First-principles data

| formula | symmetry | case | functional | remark | work function [eV] |
|---|---|---|---|---|---|
| hexagonal La₃Rh₂In₃ | No. 189 | (10-10) facet, 13.2 Å thick layer | r2SCAN+SOC | - | 2.52 |
| tetragonal HfGaAl | No. 129 | (001) facet, 7.0 Å thick layer | HSE | - | 4.05 |
| Ta5Mo4Ni | P4/mmm | (110) surface, 4.5 Å film | HSE | - | 4.54 |
| Pd4Ag | Immm | (110) surface, 9.0 Å film | HISS | - | 5.18 |
| rhombohedral La₄AuAg₂Ga | No. 166 | (11-20) facet, 7.9 Å thick layer | HSE | - | 3.09 |
| CaPt2Ga2 | P4/nmm | (100) surface, 6.1 Å film | GGA-PBEsol | - | 3.94 |
| YbPb₃ | - | slab cut parallel to the (111) plane, about 8 Å thick, with indium in place of the outermost lead | GGA-PBEsol | - | 3.72 |
| tetragonal chromium phosphide | No. 109 | (100) facet, 10.5 Å thick layer | WC | doubtful | 4.62 |
| tetragonal Ag₅Se₄ | No. 87 | (101) facet, 11.8 Å thick layer | HSE | doubtful: the cells may differ in a second way, such as a distortion that only some of them made, so their differences needn't come from the stated change | 5.54 |
| monoclinic Nb₅V | No. 12 | (100) facet, 9.7 Å thick layer | GGA-PBEsol | - | 3.83 |
| orthorhombic YScSb₂ | No. 59 | (010) facet, 12.0 Å thick layer | r2SCAN+rVV10 | - | 4.18 |
| UCuGe | P-6m2 | (11-20) surface, 4.1 Å film | GGA-PBEsol | - | 4.28 |
| monoclinic NbWGe₄ | No. 12 | (110) facet, 12.4 Å thick layer | DFT-LDA | - | 4.91 |
| trigonal NiAl₅ | No. 164 | (11-20) facet, 4.2 Å thick layer | GGA-PBEsol | - | 4.40 |
| TiCr2 | - | (10-10) film, about 8 Å thick, with Mn for the outermost Cr | r²SCAN | doubtful | 4.08 |
| monoclinic VNbO₄ | No. 12 | (001) facet, 18.7 Å thick layer | GAM | - | 4.17 |